[r2SCAN+rVV10] Pd5LaSb [R-3, No. 148]: compression modulus = 140 GPa